First-principles data

crystal  space group  case  theory  remark  result
TiIr<sub>2</sub>In  I4/mmm  -  TPSS  -  density of states within about 0.4 eV of the Fermi energy 0.312 states/eV per atom
MgRh<sub>2</sub>Si  Cmcm  neutral missing Si atom (v<sub>Si</sub>), 24-atom supercell  HISS  -  density of states within about 0.4 eV of the Fermi energy 0.353 states/eV per atom
FeZn<sub>2</sub>Al<sub>6</sub>  P-62m  neutral missing Zn atom (v<sub>Zn</sub>), 27-atom supercell  LDA  -  density of states within about 0.4 eV of the Fermi energy 0.500 states/eV per atom
ZrMnGe<sub>2</sub>  P4/nmm  -  HISS  -  density of states within about 0.4 eV of the Fermi energy 0.307 states/eV per atom; spin polarization near the Fermi level 0.18 %; maximum site-projected spin moment 4.267 Bohr magnetons
WC-type ZrTe  -  -  PBEsol  -  density of states within about 0.4 eV of the Fermi energy 0.259 states/eV per atom
Pd3TlH  Pm-3m  Pb substituting for Tl, 1 in 7  PBEsol  doubtful: the average over energy may be far from the value at the Fermi level itself, and can even change the other way  density of states within about 0.4 eV of the Fermi energy 0.134 states/eV per atom
V  Im-3m  Li substituting for V, 1 in 32  r2SCAN  -  density of states within about 0.4 eV of the Fermi energy 1.520 states/eV per atom
BaRh<sub>2</sub>P<sub>2</sub>  I4/mmm  neutral antisite Rh on the P sublattice (Rh<sub>P</sub>), 25-atom supercell  vdW-DF3-opt1  -  density of states within about 0.4 eV of the Fermi energy 0.434 states/eV per atom